At the r²SCAN+rVV10 level, a top Pb atom (originally bonded to 7 F) carrying 1 NH3 on (111)-oriented β-PbF2 surface (periodic surface cell, 1.35 nm² in area) shows a Pb Bader charge of 1.57 e, a total Bader charge of the ligands of 0.10 e, an outward relaxation of the Pb atom of 0.08 angstrom, a minimum Pb-surface bond length of 2.48 angstrom and a CN of Pb to the surface (remaining bonds, excluding ligands) of 3.

According to r²SCAN+rVV10, Pb on As's site in alpha-As2Te3 (C2/m) (on the 4i site with 3 Te neighbours at a mean 2.67 Å) has a Q_Bader(Pb), q = +1 of 0.71 e and a Q_Bader(Pb), q = -1 of 0.66 e.